Simulation summary

LuScSe₄ in P4mm, (1+1) SL / r2SCAN / crystallographic density Dx 6.994 g/cm^3 / mean NN distance 2.840 angstrom / unit-cell edge length a 3.978 angstrom / c lattice constant 8.038 angstrom / average distance between Lu and its 9 nearest neighbours 2.954 angstrom / average distance between Sc and its 9 nearest neighbours 2.912 angstrom
Zr₃Cu₂In in P4/mmm / r2SCAN / crystallographic density Dx 7.568 g/cm^3 / mean NN distance 2.859 angstrom / unit-cell edge length a 3.230 angstrom / c lattice constant 10.84 angstrom / average distance between Cu and its 12 nearest neighbours 2.945 angstrom